Task: estimate the r²SCAN result for HfTaAg (P4/nmm).
Answer: phonon-limited resistivity at 300 K 29.2 μΩ cm

Q: What does r²SCAN give for Ag2B (P63/mmc)?
A: The phonon-limited resistivity at 300 K is 11.3 μΩ cm.

Q: What does GGA-PBEsol give for Hf2GaN (R-3m)?
A: The phonon-limited resistivity at 300 K is 23.2 μΩ cm.

Q: What does r²SCAN give for CaNiCu (Imma)?
A: The phonon-limited resistivity at 300 K is 15.0 μΩ cm.

Q: What does GGA-PBEsol give for Sr2CuN2 (I4/mmm)?
A: The phonon-limited resistivity at 300 K is 35.8 μΩ cm.

Task: estimate the r²SCAN result for YCu5 (F-43m).
Answer: phonon-limited resistivity at 300 K 34.4 μΩ cm

Task: estimate the r²SCAN result for NbW2Mo2C5 (P3m1).
Answer: phonon-limited resistivity at 300 K 24.0 μΩ cm

Task: estimate the r²SCAN result for Ca2PdPtN2 (Pmmm) (remark: doubtful).
Answer: phonon-limited resistivity at 300 K 5.5 μΩ cm